Calculated properties

When N on Ga's site in wurtzite GaN [P63mc] (charge +2, Cs symmetry, local vibrational mode: the 4th highest of 7, mostly of atoms other than the defect's N, in a phonon gap) is calculated with r²SCAN, the fraction of the mode's kinetic energy on an N atom 1.41 Å from the defect N (larger fraction of 2 such atoms) is 0.32, the E_kin(atom)/E_kin(mode) for N at 1.41 Å from the defect N (smaller ratio of 2 such atoms) is 0.31, the normalised kinetic energy distribution (KED) weight in the mode for a neighbouring N atom 1.30 Å away from the defect's N is 0.27 and the fractional contribution of the defect's nitrogen atom to the kinetic energy of the mode is 0.02.

We ran transition-state theory on rev-vdW-DF2//r²SCAN+rVV10 on the reaction [C2H3O2]H* + HfCl4 → [C2H3O2]HfCl3* + HCl at a full inhibitor layer of acetic acid (bound by AcOH + OH* → C2H3O2* + H2O; 3.9 per nm²) on amorphous Ta2O5 with 4.7 OH/nm² (1.27 nm² slab cell, gas phase at 10 Pa) (remark: not checked against measurements; an unconfirmed saddle; one patch of a glass that a learned potential made; the slab has a lower form; with estimated vibrations) and found that its Arrhenius activation energy Ea with the adsorbed state as initial state, T = 250 °C is 1.26 eV, its log10 of the first-order rate constant for reaction of the adsorbed species, in s⁻¹, at 250 °C is 1.0, its log10(k_rev/s⁻¹) at 250 °C is 9.6 and its log10 of the reaction probability at 250 °C is -1.2.

When CHCO* dissociation into CH* and CO* on Rh(211) is calculated with r²SCAN+rVV10//rev-vdW-DF2 (remark: the same calculation in rev-vdW-DF2 missed its lab check; the slab's lower magnetic state isn't used), the Ea from the adsorbed reactant is 0.80 eV.

We ran ωB97M-V with measured sublimation enthalpies and rev-vdW-DF2's formation energy of the solid on the reaction Ni(dmap)2(g) + 2 SiH2I2(g) → NiSi2(s) + 2 CH3N(CH3)CH2C(CH3)O(g) + H2(g) + 4 HI(g) (dmap: 1-dimethylamino-2-propoxide) (remark: this method missed its lab check) and found that its ΔH_rxn(298 K) is 1.85 eV.

We ran r²SCAN-D4//PBE0-D3(BJ) on the gas-phase reaction MoO2(OH)2 → MoO2(OH) + OH (remark: not checked against measurements) and found that its bond dissociation enthalpy at 298 K is 458.0 kJ/mol.

We ran ωB97M-V with measured sublimation enthalpies on the reaction MoCp(CO)2(NO)(g) + 4/9 (CH3)2NNH2(g) → Mo(s) + 5/6 CpH(g) + 4/9 CH3NCH2(g) + 3/2 CO2(g) + 4/3 HCN(g) + 1/18 N2(g) (remark: this method missed its lab check) and found that its ΔH_rxn(298 K) is -1.54 eV.

We ran B2GP-PLYP-D3(BJ)//ωB97X-D3(BJ) on gaseous SnH2F2 (name: difluorodihydridotin) (remark: not checked against measurements) and found that its IP_vert is 12.54 eV, its ionization energy (adiabatic) is 11.66 eV, its EA_ad is 0.85 eV and its VDE (anion) is 2.76 eV.

When substitutional Al on the Rh site at the 52.2° Σ75 (3 -4 0)/(2 -11 10) asymmetric grain boundary in CsCl-type RhAl (areal antisite concentration of 3.01 nm⁻², lowest-energy geometry obtained) is calculated with GGA-PBEsol (remark: not checked against measurements), the avg. segregation energy per anti-site atom (ref. substitutional site in bulk RhAl, negative = attractive) is -2.29 eV.

We ran r²SCAN+rVV10 on nickel replacing indium in ordered In0.75Al0.25As [P-43m] (chemically ordered alloy) and found that its N_unpaired (q = 0) is 3, its N_unpaired (q = -1) is 2, its on-site magnetic moment of Ni in the 0 charge state, integrated over the PAW sphere is 1.29 μB and its on-site magnetic moment of Ni in the -1 charge state, integrated over the PAW sphere is 1.21 μB.

When a surface N atom (bonded to H and Si, and to Ta of the adsorbate; 1.1 Å below the adsorbate-free surface's top heavy atom) beside intact adsorbed TaCl5 on a-Si3N4 with 4.3 NH2 sites and 4.3 NH sites per nm² of surface (coverage = 0.86/nm2) is calculated with HSE06 ΔSCF on r²SCAN+rVV10 geometries (remark: its lab check passed, but had no case like this; one small patch, and a learned potential made the glass; the surface is metastable, as it has a lower form; a bond of the surface opens), the N 1s core-level binding energy (CLBE, from the surface's pre-adsorption vacuum level, aligned to one measured peak) is 401.24 eV and the EB(N 1s) − EB(substrate N 1s) is 0.17 eV.

We ran r²SCAN with semicore states on a Ga atom (bonded to 4 O at 1.81 to 1.87 Å) (the higher in coupling of 2 such) in amorphous 4:2:3 indium-gallium-zinc oxide (defect-free, melt-quenched sample 1) (remark: such values missed their lab check; a learned potential made the glass) and found that its ⁷¹Ga QCC (C_Q) is 13.8 MHz.

When dicobalt hexacarbonyl tert-butylacetylene adsorbed on hydroxylated monoclinic ZrO2(-111), with 4.5 bridging OH per nm² (coverage 0.75 per nm², reacted: 1 of its O on 1 Zr, 1 of its Co on 1 O, rearranged, and in the adsorbate 1 Co-C bond opened and 1 C-C and 1 Co-C bonds formed, and in the surface 1 Zr-O bond opened) is calculated with RPBE-D3//r²SCAN+rVV10 (remark: not checked against measurements; other products may be lower), the adsorption energy with surface reaction, referenced to the gas-phase molecule (exothermic negative) is -0.95 eV.

When Me2AlCl on silicon(100)-(2×1) with one Br atom on each dimer atom (molecular adsorption, coverage 0.85 nm⁻²) is calculated with r²SCAN+rVV10 (remark: at best metastable, as a reacted form is lower in r2SCAN+rVV10), the net charge of the adsorbed species by Bader partitioning is 0.00 e and the ΔE_vac on adsorption is 0.22 eV.

We ran binary-encounter-Bethe (BEB) theory on Hartree-Fock orbitals with an ωB97M-V threshold on gaseous Se(OH) (name: hydroxoselenium) (remark: not checked against measurements) and found that its maximum of the total ionization cross section σ_ion(E) for electron collisions is 5.68 Å² and its electron energy at the ionization cross section maximum is 70 eV.

We ran HSE on Mo on La's site in hexagonal La2O3 [P-3m1] and found that its Mo–O nearest-neighbour bond length for charge +1 is 1.95 Å, its molybdenum displacement from the lattice site in the +1 charge state is 0.42 Å, its Mo–O nearest-neighbour bond length for charge -1 is 2.08 Å, its molybdenum displacement from the lattice site in the -1 charge state is 0.95 Å, its Mo–O nearest-neighbour bond length for charge -2 is 2.08 Å and its molybdenum displacement from the lattice site in the -2 charge state is 1.05 Å.

We ran HSE06 on r²SCAN geometries on an In atom (bonded to 6 O; 3.87 Å from the defect) at an O vacancy holding two H (charge +2; as one H on metal and a hydroxyl; the missing O was bonded to 1 In, 1 Ga and 1 Zn; nearest metals In at 2.0 Å, Ga at 2.0 Å, Zn at 2.5 Å, Zn at 2.9 Å and Ga at 2.9 Å) in non-crystalline InGaZnO4 formed by cooling at 3 kelvin per picosecond (remark: such values missed their lab check, which had only other elements; a learned potential made the glass) and found that its QCC C_Q for In-115 is 173 MHz.

We ran RPBE on r²SCAN geometries on an additional ruthenium atom in the amorphous Ta50Si20N30 matrix (relaxed from the largest voids, site-averaged) (remark: not checked against measurements; a learned potential made the glass) and found that its formation energy in the Ru-rich limit (bulk Ru reference) is -0.13 eV.

When MoCl5 adsorbed on a full inhibitor layer of trimethoxy(propyl)silane (bound by Si(nPr)(OMe)3 → SiC6H15O3* + ½ H2; 1.9 per nm²) on Ru (0001), bare (1.57 nm² periodic slab model) is calculated with r²SCAN+rVV10 (remark: not checked against measurements; the inhibitors move aside, over an unknown barrier), the E_ads of the molecule (negative = bound) is -4.59 eV.

When an N atom (bonded to 2 Si and Sn; one of 2 alike) of gaseous bis(bis(trimethylsilyl)amido)tin (Sn(hmds)2) (isolated molecule) is calculated with r²SCAN ΔSCF on r²SCAN+rVV10 geometries, the vacuum-referenced N 1s core-level binding energy calibrated against one experimental peak is 401.91 eV, the N 1s binding energy shift relative to N bonded to 3 H in gas-phase NH3 is -3.61 eV, the initial-state contribution to the N 1s core-level shift relative to N bonded to 3 H in gas-phase NH3 is -0.72 eV and the final-state term of ΔBE(N 1s) vs. gas-phase NH3 (reference N bonded to 3 H) is -2.89 eV.

We ran r²SCAN+rVV10 on wurtzite AlN with Sc on 33.3% of the cation sites ((0001) film at -1% biaxial strain, one quasi-random Al32Sc16N48 cell) and found that its CN_eff(Al) is 4.0, its mean bond length of aluminum atoms is 1.900 Å, its CN_eff(Sc) is 4.0, its mean bond length of scandium atoms is 2.065 Å, its CN_eff(N) is 3.8 and its mean bond length of nitrogen atoms is 1.938 Å.

When Ni2In3 [P-3m1] is calculated with RPBE (remark: not checked against measurements), the e-ph coupling constant is 0.181, the λtr (∥ a) is 0.197, the transport electron-phonon coupling constant λtr along c is 0.182 and the ωln (log-averaged phonon frequency) is 12.7 meV.

We ran r²SCAN+rVV10 on atomic nitrogen on the bare Ta(110) surface (adsorbate loading of 0.81 per nm²) and found that its net charge of the adsorbed species by Bader partitioning is -1.73 e, its adsorbate-induced work-function shift, Δφ is -0.07 eV and its modulus of the adsorbate's Hirshfeld-projected spin magnetic moment is 0.00 μB.

We ran LAK on oxygen vacancy defect in an amorphous SiO2 capacitor with top and bottom TaN(001) electrodes and 4.0 more oxygen atoms per nm² (in a-SiO2, 3.9 Å from the outermost atomic plane of the electrode at interface 2, coordinated by 2 Si, 8.0×10¹³ cm⁻²) (remark: one site in one model; not checked against measurements) and found that its defect formation energy for electrons exchanged with the electrode Fermi level, with respect to O2 molecules is 4.47 eV and its ΔE_seg of O from this site to the nearer interface (negative = favourable) is 0.63 eV.

When Ir(cyclo-C(CH2)CHCHCHCH)* → Ir* + cyclo-C(CH2)CHCHCHCH* on Ir(211) is calculated with harmonic transition-state theory on optB88-vdW//rev-vdW-DF2 (remark: the same calculation in rev-vdW-DF2 missed its lab check on barriers), the log10(k1/s⁻¹), forward step, T = 200 °C is 2.2, the log10(k1/s⁻¹), forward step, T = 300 °C is 4.1, the log10(k1/s⁻¹), forward step, T = 400 °C is 5.5 and the log10 of the reverse rate constant in s⁻¹ at 300 °C, per site at unit coverages is 7.4.